{"formula": "W (tungsten)", "sg": "Im-3m, cubic", "case": "(110) surface, t_film = 17.9 Å", "xc": "MACE-MPA-0 (machine-learned potential)", "surface energy σ [J/m^2]": 3.26, "experimental value": "W (Im-3m): mean surface energy 2.9 J/m² (crystal-vapor)"}
{"formula": "corundum vanadium sesquioxide(0001) slab", "case": "t_film = 9.5 Å", "xc": "r2SCAN+D3(BJ)-ATM", "density of states within about 0.2 eV of the Fermi energy [states/eV per atom]": 0.483}
{"formula": "BiSbSe3", "case": "two-dimensional (2D) nanosheet, at an in-plane biaxial strain of +1.5%", "xc": "HSE06", "remark": "doubtful", "ionisation energy [eV]": 6.20}
{"formula": "PtPdGe2(100) slab", "sg": "Pmn21, orthorhombic", "case": "t_film = 3.7 Å", "xc": "PBE", "E_vac − EF [eV]": 4.83}
{"formula": "CaGa2Sb2(11-20) slab", "sg": "R-3m, rhombohedral", "case": "t_film = 8.7 Å", "xc": "LDA", "CBM depth below vacuum [eV]": 3.95}
{"formula": "TiZrN2(110) slab", "sg": "P4/mmm, tetragonal", "case": "t_film = 8.8 Å", "xc": "r2SCAN+SOC", "calculated band gap [eV]": 0.00}
{"formula": "Ni2In3", "case": "film with its surfaces parallel to the (0001) planes, thickness t ≈ 11 Å", "xc": "PBEsol", "density of states within about 0.2 eV of the Fermi energy [states/eV per atom]": 0.473}
{"formula": "Janus SnSSe", "sg": "P3m1", "case": "sheet, 3 layers", "xc": "LDA", "remark": "doubtful", "ionisation energy [eV]": 6.49}
{"formula": "CdBiS2Cl", "sg": "Pnma", "case": "(001) surface, 18.8 Å film", "xc": "HSE06@PBE", "calculated smallest direct gap [eV]": 1.864}
{"formula": "CdHgSSe", "sg": "P3m1", "case": "(11-20) surface, 4.3 Å film", "xc": "MACE-MPA-0+D3(BJ) (machine-learned potential)", "surface energy σ [J/m^2]": 0.32}
{"formula": "PbGe3Se4", "sg": "I4/mmm, tetragonal", "xc": "LDA", "highest zone-center phonon frequency of the computed cell [1/cm]": 158.6}
{"formula": "ScCd3(0001) slab", "sg": "P63/mmc, hexagonal", "case": "t_film = 7.4 Å", "xc": "PBE", "average nearest-neighbor distance [angstrom]": 3.089, "vertical distance between the film's topmost and bottommost nuclei [angstrom]": 5.109, "minimum interatomic distance [angstrom]": 3.040}
{"formula": "WNi(110) slab", "sg": "P4/mmm, tetragonal", "case": "t_film = 5.6 Å", "xc": "PBEsol", "calculated band gap [eV]": 0.00}
{"formula": "Ba4Si5Ge3", "sg": "C2, monoclinic", "xc": "PBE", "density of states within about 0.4 eV of the Fermi energy [states/eV per atom]": 0.318}
{"formula": "Mo2SSe3", "sg": "P3m1, trigonal", "case": "iodine dopant on a sulfur site (I_S) (site 2 of 2), site fraction 1/6", "xc": "PBE+D3(BJ)", "cell parameter a [angstrom]": 3.253, "c lattice constant [angstrom]": 25.43, "avg. dopant–NN distance (3 neighbors) [angstrom]": 2.775, "volumetric strain based on volume per atom [%]": 1.811}
{"formula": "HfTaN2(11-20) slab", "sg": "P-6m2, hexagonal", "case": "t_film = 9.1 Å", "xc": "PET-OMat-S (machine-learned potential)", "surface energy σ [J/m^2]": 2.07}